orthorhombic TmNaGeO4 (space group Pnma, orthorhombic) / r2SCAN / percent change of axes for 1 percent of volume (a): 0.29 / percent change of axes for 1 percent of volume (b): 0.40 / percent change of axes for 1 percent of volume (c): 0.32